monoclinic PdZrTe₂S₂ (P2/m, #10) was studied in PBEsol, where its formation enthalpy equals -0.66 eV per atom.

Within SevenNet-l3i5 (machine-learned potential), cubic SiPb (Pm3̄m, #221) is found to have a formation enthalpy of 0.61 eV per atom.

BePbSSe (R3m) was studied in PBEsol, where its formation enthalpy equals -0.45 eV per atom.

tetragonal strontium copper tin oxide SrCuSnO₄ (I4mm, #107) was studied in PBEsol, where its formation enthalpy equals -1.58 eV per atom.

Within PET-MAD-S 1.6 (machine-learned potential), tetragonal W₂CuAl₅ intermetallic (P4/mmm, #123) is found to have a formation enthalpy of -0.16 eV per atom.

MgZn3SnO6 (R3m) was studied in PBE, where its formation enthalpy equals -1.62 eV per atom.

monoclinic Zn₂SeTe (Pm, #6) (ordered Pm structure with 56% unlike-atom pairs) was studied in PET-OMat-S (machine-learned potential), where its formation enthalpy equals -0.58 eV per atom.

tetragonal lithium gold iodide Li₃AuI₄ (I4/mmm, #139) was studied in PBEsol (remark: doubtful: it includes the strain energy of another functional's geometry), where its formation enthalpy equals -1.00 eV per atom.

Within PET-MAD-S 1.6+D3(BJ) (machine-learned potential), rhombohedral CdZnSSe (R3m, #160) is found to have a formation enthalpy of -0.86 eV per atom.

rhombohedral BiBa₆Na₂AsO₁₂ (R3̄, #148) was studied in MACE-MPA-0+D3(BJ) (machine-learned potential), where its formation enthalpy equals -2.36 eV per atom.

trigonal CuLuPI (P3m1, #156) was studied in PBEsol, where its formation enthalpy equals -0.63 eV per atom.

Within PBE+U, cubic thallium nickel fluoride Tl₄NiF₇ (F4̄3m, #216) is found to have a formation enthalpy of -1.93 eV per atom.

Within MACE-MPA-0 (machine-learned potential), orthorhombic SnGeSi₂S₈ (Pmmm, #47) is found to have a formation enthalpy of -0.14 eV per atom.

trigonal indium gallium selenide InGa₃Se₄ (P3m1, #156) was studied in PBE+rVV10L (remark: doubtful: it includes the strain energy of another functional's geometry), where its formation enthalpy equals -0.52 eV per atom.

In3Al3PAs5 (P3m1) was studied in PBE, where its formation enthalpy equals -0.34 eV per atom.

trigonal Al₃YB₂N₆ (P3m1, #156) was studied in PET-MAD-S 1.6 (machine-learned potential), where its formation enthalpy equals -1.03 eV per atom.